Calculated properties

reaction in water in which H2O2, acting with the H3O⁺ cation, oxidizes the In–P bond of In(OH)2(H2O)-PH2 (a molecular model of InP), 3 further explicit waters, etchant at 1 mol/L, its parts already together, multistep oxidation | ωB97M-V/SMD//B3LYP-D4 (remark: this method missed its lab check; probably too high, as this functional overestimates saddles with a long O-O bond; includes the metal's uptake of water; the metal may hold too few waters) | G(TS1) − G(separated reactants), P-O forms, O-O breaks, 2 H transfers, 25 °C 47.9 kJ/mol
aqueous cleavage of the Si-O bond of SiH2(SiH3)-OH (a cluster model of silicon) by F⁻, 3 further explicit waters, etchant at 1 mol/L, associative path | r²SCAN-D4/SMD//B3LYP-D4 (remark: this method missed its lab check) | free energy of the Si–F bond-forming transition state TS1 relative to the isolated reactants at 25 °C 45.9 kJ/mol | Gibbs energy ΔG of the post-reactive complex relative to the reactants at infinite separation (25 °C) 81.4 kJ/mol
Si-O bond-breaking step in wet etching of SiO2 (modeled by the SiF3-OSiH3 cluster) by liquid water, 6 further explicit waters, in pure water, associative path | ωB97M-V/SMD//B3LYP-D4 (remark: this method missed its lab check; no saddle was found, so a constrained structure stands in for it) | free energy of the Si–O bond-forming transition state TS1 relative to the isolated reactants at 25 °C 23.0 kJ/mol | free-energy change from the separated reactants to the third transition state at 25 °C (breaking of the Si-O bond and transfer of 2 H) 26.2 kJ/mol
breaking of the silicon-silicon bond in SiF3-SiH(SiH3)2 (a molecular model of silicon) by the HF2⁻ ion in water, 3 further explicit waters, etchant at 1 mol/L, associative path | PBE0-D3(BJ)/SMD//B3LYP-D4 (remark: this method missed its lab check; in ωB97M-V/SMD it lies below a neighboring minimum, so is no barrier from that side) | free energy of TS1 (Si–F formation with H transfer) relative to the isolated reactants at 25 °C 31.9 kJ/mol